According to DFT (PBE), a (100) slab of orthorhombic CSi$_2$ (space group Imm2) (6.4 Å film) has a surface energy of 1.56 J/m². At the DFT (PBE) level, a (110) slab of tetragonal YScAs$_2$ (space group P4/mmm) (5.6 Å film) (remark: doubtful: it includes the strain energy of another functional's geometry) shows a surface energy of 0.60 J/m².